DFT results

Calculations on a substitutional Bi impurity at the W site in NbW2MoCo8 [P-4m2, #115] (1/4 substitution) with PBEsol (remark: doubtful: two programs disagree under PBEsol) yield a net spin magnetisation per cell of 1.998 μB.